Simulation summary

formula, symmetry, system, method, remark, result
gas-phase reaction Ta(NtBu)(NEtMe)3 + HF → Ta(NtBu)F(NEtMe)2 + HNEtMe, -, -, ωB97M(2)//PBE0-D3(BJ), not checked against measurements; the reactants first form a complex; the barrier from the reactants' complex may be much higher, "activation enthalpy at 298 K (one step, from separated reactants) -34.2 kJ/mol"
unmodified molybdenum (110), -, "ordered monolayer of the thiol C11H24S (R-SH → RS* + ½ H2, R = undecyl), 4.77 molecules/nm², 1 per cell", rev-vdW-DF2, this kind of calculation missed its lab check, "monolayer thickness (from the uncoated surface's top atom to the molecules', not counting H) 14.2 Å"
amorphous indium gallium zinc oxide with an atomic ratio of In:Ga:Zn = 1:1:4, -, O atom (of those within 4 Å) whose 1s level changes most at an O vacancy holding one H (charge -1; with two electrons trapped on metals), r2SCAN ΔSCF, not checked against measurements; a learned potential made the glass; most sites may ionize in a larger cell; some sites include a lasting rearrangement of the glass; most sites are probably less stable than at charge +1, scatter (1σ) of the core-level O 1s binding-energy shift (over 12 sites) 0.54 eV
InP (space group F-43m) doped with C to 1.2×10²¹ cm⁻³ (6.25% substitution of In), -, "periodic array of neutral dopants, at the undoped r2SCAN+rVV10 lattice, site symmetry 3m, no spin-orbit coupling", LAK on r2SCAN geometries, "not checked against measurements; another form is close in energy, and other methods may prefer it; one dopant per cell can't show mixed charge states", number of free carriers per dopant in the host's bands 0.00
the gas-phase dissociation AuO⁻ → Au + O⁻, -, -, ωB97M-V//ωB97X-D3(BJ), "not checked against measurements; includes a large, rough spin-orbit shift; unsure, as CCSD(T) disagrees; may be wrong, to judge by measurements", dissociation energy at 0 K 2.76 eV
aqueous reaction H2O + Si(OH)3(OSi(OH)2(NHSiH3)) → SiH3(NH2) + Si(OH)3(OSi(OH)3), -, "in pure water, 1 M undissociated molecules, continuum solvation only", ωB97M-V/SMD//B3LYP-D4, checked against only a few measurements, Gibbs energy of reaction at 25 °C -32.7 kJ/mol; electronic energy of reaction -17.8 kJ/mol
an extra In atom in organosilicate glass (SiCOH) with one methyl group to each Si, -, "charge 0, mean over cells' lowest sites", PBEsol on r2SCAN geometries, not checked against measurements; the glass is a bond-switching model, solution energy (against bulk In) 2.40 eV; solution energy (against a free In atom) -0.33 eV
binding of C₆H₅O₇³⁻ to [Zn(H₂O)₆]²⁺ in water to give [Zn(C₆H₅O₇)(H₂O)₃]⁻ and 3 H₂O, -, "ligand, in any protonation state: citrate", PBE0-D3(BJ)/SMD//B3LYP-D4 with no outer waters, the same calculation in ωB97M-V/SMD missed its lab check; the method's mean absolute error on like measurements is 8.8 log units, log10 of the binding constant at 25 °C 20.2
titanium boride (TiB₂), "P6/mmm, hexagonal", "Si impurity, Δμ_i ≤ 0 and vacancy E_f ≥ 0 as the only bounds on the rich limits, no limits from other compounds", PBEsol on r2SCAN geometries, not checked against measurements; may not be converged with the cell's size; this route is in doubt, "equilibrium activation energy of diffusion as an interstitial, from its most stable site (Ti-rich) 9.97 eV; equilibrium activation energy of diffusion as an interstitial, from its most stable site (B-rich) 8.81 eV"
diamond cubic Si, Fd-3m, "Sc on Si's site, net spin 0 μB at charge +1 and 1 μB at charge 0, in a metastable form at charge +1", DD-r2SCAN + one-dimensional multiphonon theory with HSE06 coupling, "one charge would lose its carrier to a band; the carrier changes its orbital on the way; such values missed their lab check badly, and real capture can be far faster", direct multiphonon capture cross-section at 300 K (hole capture at charge 0) 1.9e-16 cm²
C at the coincidence-site interface formed by joining Mo(110) to Ti(0001), -, "one impurity atom per 1.05 nm², near-coincidence match of 15:14 surface cells, in-plane rotation 0.4°, misfit accommodated by straining the titanium 1.4% and -0.6%", DFT-r2SCAN, "not checked against measurements; an idealized interface, with no sites tried inside the Ti; the partner has distorted; the host has moments that may be an artifact", free-surface segregation energy from an interstitial site in bulk Mo (negative if bound) (solute on the Mo fracture surface) -1.57 eV
bare GaAs(110), -, "C atom (bonded to H and 2 C; one of 3 alike) of intact adsorbed pyridine, coverage 0.74 per nm²", r2SCAN ΔSCF on r2SCAN+rVV10 geometries, "its lab check passed, but had no case like this; less sure, as electrons probably drifted into a level that the hole pulls down", "core-level C 1s binding energy (from the vacuum level of the adsorbate-free surface, calibrated to one measured line) 290.37 eV"
one adsorbed Si atom on an W(110) substrate, -, -, r2SCAN+rVV10, this method missed its lab check on barriers, hopping diffusion barrier in the easiest direction 0.857 eV
"acetone adsorbed on bare CoSi2(111), ending in a Si-Co-Si trilayer", -, "coverage 0.91 per nm², intact", r2SCAN+rVV10, a bond of the surface opens, shortest bond from adsorbate C to surface Si 1.95 Å; shortest bond from adsorbate O to surface Si 1.67 Å; largest change in C-O bond length on adsorption 0.253 Å
one C atom filling a single Ir vacancy 0.8 Å beneath the Si-terminated (011) facet of IrSi, -, "off-site relaxation of C, indices for a cell with b < a < c", RPBE on rescaled rev-vdW-DF2 geometries, the same calculation in rev-vdW-DF2 missed its lab check on pure metals, "substitution energy (C taken from gaseous CH4 minus 2 H2, Ir returned to solid Ir) 4.34 eV"
amorphous SiO₂ with one OH group per six Si atoms (Si₃₆O₇₅H₆ model), -, "one CH4 molecule, at one cell's bottleneck, in a ring of 10 Si and 10 O atoms, centred 0.72 Å from the nearest atom of the undisturbed glass, closest contact H to H 1.77 Å, at the transition state", r2SCAN+rVV10, the glass is a bond-switching model, Bader charge of the molecule 0.00 e; longest bond length in the molecule 1.088 Å; largest displacement of an atom of the glass 1.77 Å; strain energy of the glass 1.54 eV
gas-phase dissociation SnMe3(CF3) → SnMe2(CF3) + CH3, -, -, PBE0-D3(BJ)//ωB97X-D3(BJ), not checked against measurements, bond dissociation energy at 0 K 2.91 eV
a Si dangling bond (backed by three C) with added H near the interface of SiO2 on 4H-SiC(1-100), -, 0.3 Å into the 4H-SiC from interface 1, DFT-r2SCAN, one site in one model; this method missed its lab check, Si-H bond length (charge state 0) 1.478 Å; harmonic Si-H stretch wavenumber (charge state 0) 2248 cm-1; anharmonic Si-H stretch wavenumber (charge state 0) 2183 cm-1; harmonic Si-D stretch wavenumber (charge state 0) 1618 cm-1; anharmonic Si-D stretch wavenumber (charge state 0) 1584 cm-1
CH3CHCH adsorbed on Ni-terminated δ-Ni2Si(100) (axes b < a < c), -, -, r2SCAN+rVV10//rev-vdW-DF2, the same calculation in rev-vdW-DF2 missed its lab check, formation energy (against CH4(g) and H2(g)) 2.37 eV
Y substituting for Hf at a (011)-oriented head-to-tail 90° domain wall in ferroelectric orthorhombic HfO₂ (Pca21), -, "twin law (a,c,b) exchanging the b and c axes, defect in the -1 charge state at (0, 0, 0) of the nonpolar parent structure, one every 74 Å² of wall, wall migration path keeping each O in its own cation tetrahedron", PBEsol on r2SCAN+rVV10 geometries, "not checked against measurements; the periodic cell distorts the wall's potential step; uncorrected for its images' field, which can attract the wall", barrier for the wall to step through the defect (easier direction) 0.023 eV; barrier for the wall to step through the defect (harder direction) 0.185 eV; highest overall climb for the wall to pass the defect (easier direction) 0.244 eV; highest overall climb for the wall to pass the defect (harder direction) 0.272 eV
α-Al2O3, R-3c, "interstitial O, charge 0, C2 symmetry", RPBE at r2SCAN's lattice, -, bond length O-O (at the defect) 1.479 Å
hafnium oxide (HfO₂), "Pca2₁, orthorhombic", "O–Si complex (Oᵢ–Si_{Hf}), most stable configuration of each charge state", DD-r2SCAN, the supercell may bias an open shell's anisotropy; not checked against measurements, "slope of the formation energy with tensile biaxial strain in the (001) plane (charge +1, Fermi level at the valence band top) -202 meV/%; slope of the formation energy with tensile strain under uniaxial stress along [100] (charge +1, Fermi level at the valence band top) -107 meV/%"
β-N₄Si₃, -, "O substituting for N (O_{N}), charge +1, C3h symmetry, atom: the defect's O, with 3 Si as neighbours", PBEsol at r2SCAN's lattice, -, "single-atom (Einstein) wavenumber (stiffest axis, with all other atoms held) 604 cm-1"
first transition state in the aqueous cleavage of the Si-O bond of Si(OH)3-OH by acid hydrolysis with H3O⁺, -, "3 further explicit waters, etchant at 1 mol/L, associative path; at this point: Si-O forms and H transfer", ωB97M-V/SMD//B3LYP-D4, -, Si-O Wiberg bond order (bond to the leaving group) 0.52; intrinsic atomic orbital charge on the central Si 1.90 e; intrinsic atomic orbital charge on the leaving O -0.78 e; Si-O Wiberg bond order (forming bond) 0.33
bare Cu(111) slab, -, "reaction [C5H7O2]* + HfCp(NMe2)3 → NMe2* + [C5H7O2]Hf(C5H5)(NMe2)2* (HfCp(NMe2)3 = (cyclopentadienyl)tris(dimethylamido)hafnium) at a full inhibitor layer of acetylacetone (enol) (bound by Hacac → C5H7O2* + ½ H2; 2.7 per nm²), less one molecule per cell,, in-plane cell area 1.48 nm², pressure of the gas 10 Pa", transition-state theory on r2SCAN+rVV10, not checked against measurements; an unconfirmed saddle; with estimated vibrations, "Arrhenius activation energy of the reaction from the adsorbed state (250 °C) 0.88 eV; log10 of the prefactor of the reaction from the adsorbed state in s⁻¹ (250 °C) 9.8; log10 of the rate constant of the reaction from the adsorbed state in s⁻¹ (250 °C) 1.3; log10 of the forward rate per site in s⁻¹, ignoring the reverse reaction (250 °C) -3.8"
"Pt(MeCp)Me3 adsorbed on bare θ-TaN(0001), ending in Ta", -, "coverage 1.12 × 10¹⁴ cm⁻², molecular state", vdW-DF2, "partly dissociated, with a bond stretched by over 18%; the surface is metastable, as it has a lower form; at best metastable, as a reacted form is lower in r2SCAN+rVV10", shortest bond from adsorbate C to surface Ta 2.16 Å
4H-CSi, -, "vacancy–Ti complex (Va_{C}–Ti_{Si}), hk configuration, C(h) and Si(k) sites, total magnetic moment 0 μ_B for q = +2 and 1 μ_B for q = +1", DFT-r2SCAN, such energies were too low in their lab check, vertical emission energy if radiative (electron capture at charge +2) 1.71 eV; vertical photoionization energy (electron release from charge +1) 2.52 eV; vertical emission energy if radiative (hole capture at charge +1) 0.09 eV; vertical photoionization energy (hole release from charge +2) 0.90 eV
CCHCHCHC(C)CHC* on Ru(0001), -, -, rev-vdW-DF2, this method missed its lab check, formation energy (against CH4(g) and H2(g)) 7.35 eV
gas-phase reaction Zn(mmp)2 → Zn(mmp) + mmp, -, mmp: 1-methoxy-2-methyl-2-propoxo, CCSD(T)//PBE0-D3(BJ), not checked against measurements, bond dissociation enthalpy at 298 K 430.1 kJ/mol
amorphous InGaZnO4 of low density (4.75 g/cm³), -, "defect-free, quenched sample 7", r2SCAN ΔSCF, such values missed their lab check; a learned potential made the glass, change in the mean binding-energy difference O 1s less In 3d (relative to crystalline In2O3) 0.14 eV; change in the mean binding-energy difference O 1s less Ga 2p (relative to crystalline β-Ga2O3) -0.24 eV; change in the mean binding-energy difference O 1s less Zn 2p (relative to crystalline ZnO) -0.44 eV
gas-phase reaction HfI4 + Si(OCH3)(OSiH3)3 → Hf(CH3O)I3 + SiI(OSiH3)3, -, second reactant: a molecular model of a methoxy group; surface modeled: silica, CCSD(T)//ωB97X-D3(BJ), not checked against measurements, reaction enthalpy at 298 K 18.4 kJ/mol
C, "Fd-3m, cubic", "O at a substitutional site (O_{C}), neutral defect with 2 unpaired electrons, concentration 1 × 10²⁰ cm⁻³, T = 300 K, RTA", HSE06 (partly with r2SCAN force constants) + T-matrix and Boltzmann transport, "the same calculation in r2SCAN missed its lab check; leaves out scattering by the defect's spin or reorientation; from a small supercell, whose images affect the defect strongly", phonon frequency (below which 50% of the heat is carried) 5.7 THz; phonon mean free path (below which 50% of the heat is carried) 1900 nm